[r2SCAN] OsAl [Pm-3m], dissolved La, rich limits set by the pure elements or spontaneous vacancies, ignoring other compounds (remark: this method missed its lab check; this route is in doubt): equilibrium activation energy Q for diffusion via Os vacancies in the Os-rich limit, measured from its lowest-energy site = 3.92 eV, activation energy for Al-vacancy-mediated diffusion at equilibrium under Os-rich conditions, referenced to the most stable site = 5.92 eV, activation energy for Os-vacancy-mediated diffusion at equilibrium under Al-rich conditions, referenced to the most stable site = 3.04 eV, equilibrium activation energy Q for diffusion via Al vacancies in the Al-rich limit, measured from its lowest-energy site = 8.57 eV